1. trigonal Fe$_{5}$Ge (P$\bar{3}$m1), neutral $\mathrm{V_{Ge}}$, iron-rich, 36 atoms/cell: PET-OMat-S (machine-learned potential) defect formation enthalpy ΔH$_{f}$ 2.1 eV
2. Sc3Ru4Si (P4/mmm), neutral Sc vacancy (14-fold site), 32-atom cell, from the pure elements: r2SCAN meta-GGA defect formation enthalpy ΔH$_{f}$ 4.7 eV
3. tetragonal MgAu$_{14}$Al (P4/mmm), neutral $\mathrm{V_{Au}}$ (site 5 of 5), supercell size: 32 atoms, reference: pure elements: r²SCAN+SOC (remark: doubtful: it includes the strain energy of another functional's geometry) defect formation enthalpy ΔH$_{f}$ 0.5 eV
4. monoclinic ordered LaTa$_{0.5}$Nb$_{0.5}$O$_{4}$ (C2), neutral $\mathrm{Ta_{i}}$, supercell size: 24 atoms, reference: pure elements: MS0 (remark: doubtful: it includes the strain energy of another functional's geometry) defect formation enthalpy ΔH$_{f}$ 4.7 eV
5. cubic MgCu$_{6}$O$_{8}$ (Fm$\bar{3}$m), neutral $\mathrm{V_{Cu}}$, supercell size: 30 atoms, reference: pure elements: DFT (PBEsol) defect formation enthalpy ΔH$_{f}$ 2.6 eV
6. triclinic Hg$_{2}$Zn$_{5}$S$_{6}$Se (P1), neutral $\mathrm{V_{Zn}}$ (site 3 of 5), supercell size: 28 atoms, reference: pure elements: DFT (PBEsol) defect formation enthalpy ΔH$_{f}$ 3.6 eV
7. hexagonal Ni$_{2}$Sn$_{3}$ (P6$_{3}$/mmc), neutral $\mathrm{V_{Sn}}$ (10-fold site), tin-rich, 30 atoms/cell: SevenNet-0 (machine-learned potential) defect formation enthalpy ΔH$_{f}$ 1.2 eV
8. hexagonal CaAl$_{2}$Si$_{2}$ (P6$_{3}$/mmc), neutral $\mathrm{Al_{i}}$, supercell size: 30 atoms, reference: pure elements: DFT (PBEsol) defect formation enthalpy ΔH$_{f}$ 0.9 eV
9. In2SnBr2I2 (P-1), neutral Br-on-I antisite, 35-atom cell, from the pure elements: DFT-LDA (remark: doubtful: it includes the strain energy of another functional's geometry) defect formation enthalpy ΔH$_{f}$ -0.3 eV
10. tetragonal Mg$_{3}$Sc$_{4}$Ru (P4/mmm), neutral $\mathrm{Ar_{i}}$, supercell size: 32 atoms, reference: pure elements: BEEF-vdW (remark: doubtful: it includes the strain energy of another functional's geometry) defect formation enthalpy ΔH$_{f}$ 5.3 eV
11. monoclinic Ag$_{5}$Al$_{7}$ (Pm), neutral $\mathrm{V_{Ag}}$ (site 2 of 5), aluminum-rich, 24 atoms/cell: DFT-LDA (remark: doubtful: it includes the strain energy of another functional's geometry) defect formation enthalpy ΔH$_{f}$ 0.7 eV
12. IrCuAl2 (Cmme), neutral Ir vacancy, 32-atom cell, from the pure elements: r²SCAN+rVV10 defect formation enthalpy ΔH$_{f}$ 3.7 eV
13. rhombohedral HfRe$_{3}$S$_{4}$Te$_{4}$ (R3m), neutral $\mathrm{Te_{Re}}$, supercell size: 24 atoms, reference: pure elements: HSE06 hybrid DFT (remark: doubtful: it includes the strain energy of another functional's geometry) defect formation enthalpy ΔH$_{f}$ 3.8 eV
14. orthorhombic K$_{2}$AuSb (Cmcm), neutral $\mathrm{V_{Sb}}$, supercell size: 32 atoms, reference: pure elements: N12 (remark: doubtful: it includes the strain energy of another functional's geometry) defect formation enthalpy ΔH$_{f}$ 2.5 eV
15. TiPdZnAl (F-43m), neutral Pd-on-Zn antisite, 32-atom cell, from the pure elements: SCAN+rVV10 (remark: doubtful: it includes the strain energy of another functional's geometry) defect formation enthalpy ΔH$_{f}$ -1.4 eV
16. RbMgCl3 (P63/mmc), neutral Mg vacancy, 40-atom cell, from the pure elements: r2SCAN meta-GGA defect formation enthalpy ΔH$_{f}$ 8.3 eV
17. tetragonal BeGaAlSe$_{4}$ (I$\bar{4}$), neutral $\mathrm{V_{Be}}$, supercell size: 56 atoms, reference: pure elements: r²SCAN+D4 (remark: doubtful: it includes the strain energy of another functional's geometry) defect formation enthalpy ΔH$_{f}$ 3.4 eV
18. orthorhombic Y$_{3}$Sn$_{7}$ (Cmmm), neutral $\mathrm{V_{Sn}}$ (site 1 of 4), yttrium-rich, 30 atoms/cell: HSE06 hybrid DFT (remark: doubtful: it includes the strain energy of another functional's geometry) defect formation enthalpy ΔH$_{f}$ -0.5 eV
19. WMo$_{2}$Se$_{3}$Te$_{3}$, neutral $\mathrm{Se_{Te}}$ (next to 2 Mo and 1 W) in a sheet, supercell size: 27 atoms, reference: pure elements: PET-MAD-S 1.6 (machine-learned potential) defect formation enthalpy ΔH$_{f}$ -0.8 eV
20. tetragonal CaTi$_{2}$Ir$_{3}$ (P4/mmm), neutral $\mathrm{V_{Ca}}$, supercell size: 54 atoms, reference: pure elements: HSE06 hybrid DFT (remark: doubtful: it includes the strain energy of another functional's geometry) defect formation enthalpy ΔH$_{f}$ 2.2 eV
21. tetragonal cesium tetrachloroplatinate (P4/mmm), neutral $\mathrm{V_{Cl}}$, supercell size: 28 atoms, reference: pure elements: PET-OMat-S (machine-learned potential) defect formation enthalpy ΔH$_{f}$ 3.1 eV
22. orthorhombic ordered In$_{0.75}$Ga$_{0.25}$As$_{0.75}$Sb$_{0.25}$ (Pmm2), neutral $\mathrm{V_{In}}$ (next to 3 As and 1 Sb), supercell size: 32 atoms, reference: pure elements: SevenNet-0 (machine-learned potential) defect formation enthalpy ΔH$_{f}$ 1.5 eV
23. trigonal ordered Hf$_{0.5}$Zr$_{0.5}$Se$_{1.5}$Te$_{0.5}$ (P$\bar{3}$m1), neutral $\mathrm{V_{Zr}}$, supercell size: 36 atoms, reference: pure elements: OFR2 (remark: doubtful: it includes the strain energy of another functional's geometry) defect formation enthalpy ΔH$_{f}$ 4.9 eV
24. TaRh2Ni (P4/mmm), neutral Rh-on-Ta antisite, 32-atom cell, from the pure elements: r²SCAN+rVV10 (remark: doubtful: it includes the strain energy of another functional's geometry) defect formation enthalpy ΔH$_{f}$ 2.7 eV